First-principles data

reaction ICN(g) → CN(g) + I(g), parent molecule: cyanogen iodide by CCSD(T)//ωB97X-D3(BJ) (remark: not checked against measurements) => bond dissociation energy at 0 K 3.25 eV
gas-phase dissociation AlCpH2 → AlCpH + H by B2GP-PLYP-D3(BJ)//ωB97X-D3(BJ) (remark: not checked against measurements) => bond dissociation energy at 0 K 3.27 eV
the gas-phase dissociation NiO2 → NiO + O by CCSD(T)//ωB97X-D3(BJ) (remark: not checked against measurements; a ground state's spin is unsure) => bond dissociation energy at 0 K 2.66 eV
the gas-phase dissociation AgCl(C2H4) → Ag(C2H4) + Cl by r²SCAN-D4//ωB97X-D3(BJ) (remark: not checked against measurements) => bond dissociation energy at 0 K 4.34 eV